TASK on r²SCAN geometries predicts that BAs (F-43m) with C on 1.56% of the As sites (5.7×10²⁰ cm⁻³) (periodic array of neutral dopants, at the undoped r2SCAN lattice, no spin-orbit coupling) (remark: not checked against measurements) has a change in VBM energy due to doping, with the host atom cores as reference of 0.038 eV, a valence-band-edge spectral weight after doping of 99 %, a C contribution to the valence band maximum of 1.1 %, a shift of the conduction band minimum on doping, referenced to the host atomic cores of 0.034 eV, an unfolded spectral weight of the conduction band minimum of 99 % and a fraction of the conduction band edge state on carbon of 0.1 %. r²SCAN+rVV10 predicts that lone Ta adatom on a suspended 1H-MoS$_{2}$ sheet, one layer thick, strained 6% in biaxial tension, with two nearest S vacancies on opposite surfaces (transition state for permeation through the layer) has a vertical distance from the sheet midplane of 0.00 angstrom, a net Bader charge of Ta of 0.76 e, a Hirshfeld magnetic moment of Ta of 0.02 μB, a total spin magnetic moment of 1 μB, a closest Ta–Mo distance of 2.35 angstrom and a closest Ta–S distance of 2.79 angstrom.